Relaxed structures from a DFT study of the aqueous equilibrium [Sn(C6H4O2)(H2O)2] + C6H4O2²⁻ ⇌ [Sn(C6H4O2)2]²⁻ + 2 H2O; ligand, in any protonation state: catecholate

They can include metastable forms and fragments. Learned potentials proposed many of the starting structures.

A dissolved species (12 C, 8 H, 4 O and 1 Sn atoms, charge -2, singlet), relaxed in B3LYP-D4 in a continuum of water:
25
pbc="F F F"
Sn 1.758 1.876 0.78
O 0.63 1.533 -1.054
C -0.684 1.81 -1.001
C -1.55 1.522 -2.064
C -2.923 1.814 -1.981
C -3.437 2.398 -0.821
C -2.582 2.694 0.254
C -1.206 2.418 0.189
O -0.356 2.7 1.177
H -1.134 1.061 -2.965
H -3.58 1.579 -2.823
H -4.503 2.628 -0.744
H -2.977 3.155 1.164
O 0.896 0.109 1.721
C 1.363 -1.077 1.297
C 0.82 -2.292 1.735
C 1.321 -3.52 1.27
C 2.378 -3.536 0.357
C 2.935 -2.327 -0.092
C 2.453 -1.088 0.364
O 2.965 0.082 -0.02
H -0.009 -2.265 2.449
H 0.88 -4.456 1.625
H 2.777 -4.486 -0.011
H 3.765 -2.331 -0.805

A dissolved species (12 C, 10 H, 5 O and 1 Sn atoms, charge -2, singlet), relaxed in B3LYP-D4 in a continuum of water:
28
pbc="F F F"
Sn -0.429 -1.31 -2.85
O 2.728 0.612 -1.583
C 2.209 0.148 -0.458
C 2.366 0.838 0.768
C 1.832 0.361 1.973
C 1.124 -0.843 1.994
C 0.948 -1.548 0.794
C 1.459 -1.079 -0.424
O 1.246 -1.769 -1.574
H 2.924 1.78 0.751
H 1.975 0.936 2.893
H 0.703 -1.23 2.925
H 0.383 -2.484 0.783
O -0.741 0.606 -1.915
C -1.414 0.549 -0.751
C -1.532 1.65 0.104
C -2.229 1.542 1.319
C -2.817 0.327 1.68
C -2.704 -0.787 0.832
C -2.004 -0.698 -0.378
O -1.839 -1.74 -1.208
H -1.062 2.594 -0.188
H -2.308 2.412 1.977
H -3.362 0.236 2.624
H -3.149 -1.746 1.111
O 1.558 0.396 -3.857
H 2.03 0.441 -2.946
H 2.105 -0.193 -4.397

A dissolved species (12 C, 10 H, 5 O and 1 Sn atoms, charge -2, singlet), relaxed in B3LYP-D4 in a continuum of water:
28
pbc="F F F"
Sn 2.982 -1.134 0.692
O 2.088 0.064 -0.858
C 0.94 -0.315 -1.44
C 0.304 0.49 -2.396
C -0.907 0.095 -2.987
C -1.492 -1.12 -2.623
C -0.867 -1.938 -1.668
C 0.342 -1.559 -1.061
O 0.943 -2.289 -0.117
H 0.771 1.441 -2.668
H -1.386 0.742 -3.728
H -2.435 -1.439 -3.078
H -1.321 -2.888 -1.369
O -0.756 -1.84 1.794
C -0.758 -0.47 1.729
C -1.948 0.212 1.467
C -1.969 1.609 1.375
C -0.78 2.326 1.545
C 0.413 1.65 1.819
C 0.455 0.246 1.928
O 1.589 -0.405 2.218
H -2.86 -0.373 1.316
H -2.907 2.129 1.163
H -0.779 3.417 1.467
H 1.346 2.203 1.962
O 4.119 0.75 0.916
H 4.909 0.554 1.444
H -0.036 -2.158 1.159

A dissolved species with 12 outer waters (12 C, 32 H, 16 O and 1 Sn atoms, charge -2, singlet), relaxed in B3LYP-D4 in a continuum of water:
61
pbc="F F F"
Sn 0.105 0.905 0.955
O -1.068 0.408 -0.851
C -2.4 0.654 -0.8
C -3.227 0.454 -1.912
C -4.606 0.697 -1.831
C -5.163 1.145 -0.63
C -4.343 1.354 0.489
C -2.962 1.116 0.422
O -2.137 1.327 1.462
H -2.776 0.102 -2.845
H -5.238 0.536 -2.708
H -6.237 1.337 -0.558
H -4.767 1.708 1.432
O -0.357 -1.064 1.751
C 0.352 -2.101 1.27
C 0.066 -3.428 1.621
C 0.824 -4.487 1.096
C 1.874 -4.225 0.213
C 2.168 -2.902 -0.152
C 1.417 -1.835 0.36
O 1.653 -0.551 0.03
H -0.758 -3.621 2.313
H 0.586 -5.515 1.383
H 2.47 -5.045 -0.196
H 2.984 -2.683 -0.845
O 5.033 -0.308 -1.763
H 4.133 -0.319 -2.169
H 4.837 -0.177 -0.806
O 2.376 -0.229 -2.531
H 1.996 -1.025 -2.973
H 2.105 -0.338 -1.577
O 1.051 -2.421 -3.592
H 0.308 -2.361 -2.936
H 1.515 -3.241 -3.366
O 4.119 0.128 0.834
H 3.187 -0.113 0.574
H 4.376 -0.541 1.485
O -0.971 -2.15 -1.774
H -0.713 -2.677 -1.001
H -0.948 -1.214 -1.442
O 6.482 1.822 -2.687
H 7.278 1.439 -3.084
H 5.964 1.043 -2.36
O -3.061 0.941 3.973
H -2.772 1.067 3.03
H -2.83 1.795 4.398
O -2.318 3.533 4.85
H -1.451 3.526 5.283
H -2.129 3.749 3.901
O 0.818 3.905 -1.56
H 0.493 4.62 -2.127
H 0.633 3.076 -2.071
O -2.001 3.903 2.157
H -2.049 2.948 1.869
H -1.131 4.208 1.859
O 0.278 1.565 -2.886
H 1.088 1.005 -2.879
H -0.282 1.138 -2.187
O -1.171 -1.087 4.35
H -1.846 -0.372 4.327
H -0.856 -1.127 3.413
